Calculated properties

Calculations on Mg3Zn5S8 (Pm) with r²SCAN yield a hole mass (harmonic mean over directions) of 0.574 m_e.